Simulation summary

compound, space group, method, remark, formation energy [eV per atom]
ScRe5Sn2C2, #139, DFT (PBE), -, 0.28
Y6ScAlN8, C2/m, PET-MAD-S 1.6+D3(BJ) (machine-learned potential), -, -1.92
PbSiC2, #156, DFT (PBEsol), -, 0.86
Ruddlesden–Popper SRO327, #139, DFT (PBE), -, -1.96
Ga4PAs2Sb, #160, vdW-DF-cx, -, -0.25
Pb3Ge13, #156, DFT (PBE), -, 0.16
ZrTiMoSi6, P2, MACE-MPA-0 (machine-learned potential), -, -0.49
AuAlTe2, #156, DFT-LDA, doubtful: it includes the strain energy of another functional's geometry, -0.15
Pb3Si2C3, #38, PET-OMAD-S (machine-learned potential), doubtful: it relaxed to a cell whose proportions differ from the given one's by over 8%, 1.07
Mn2FeCo, #25, DFT (PBEsol), doubtful, -0.05
Zr3ScN, #63, PET-OMat-S (machine-learned potential), -, -0.73
Cd3Cr2Si4O14, C2, PBE+U, -, -2.39